CF<sub>3</sub> on the bare cobalt (0001) surface, undissociated, 1.19 molecules/nm²
functional: rev-vdW-DF2
shortest bond from adsorbate C to surface Co: 1.95 Å

CH<sub>2</sub>NC(CH<sub>3</sub>)NCH on Al/Co-terminated CoAl(110)
functional: rev-vdW-DF2
shortest bond from adsorbate C to surface Co: 1.94 Å
shortest bond from adsorbate N to surface Al: 1.89 Å
shortest bond from adsorbate N to surface Co: 1.98 Å
longest C-N bond length within the adsorbate: 1.47 Å
C-C bond length within the adsorbate: 1.49 Å